Si₃H₈* → SiH₃SiH₂SiH₂* + H* elementary reaction on Si-terminated MnP-type RhSi ((011) facet, axes b < a < c) with an F precoverage of 10.1 per nm², surface cell area 1.58 nm² by harmonic transition-state theory on RPBE//rev-vdW-DF2 (remark: the layer has a lower arrangement that the search missed; the surface itself rearranges; counts from the reactant's rearranged layer; may include a further rebuilding of the surface; a lower path, on which other bonds change too, may exist; the barrier may be too low, as DFT didn't follow the whole path; any barrier to entering the layer is left out; DFT didn't follow the whole path) => log10 of the unblocked reaction probability per gas-surface encounter at 300 °C (no blocking by the layer) -14.1
BH₃(ads) → BH₂(ads) + H(ads) on Rh(211) at a Cl precoverage of 5.6 nm⁻², surface cell area 1.07 nm² by rev-vdW-DF2 (remark: this method missed its lab check on clean surfaces' barriers; any barrier to entering the layer is left out) => energy of the activated complex relative to the reactant in the gas phase -1.82 eV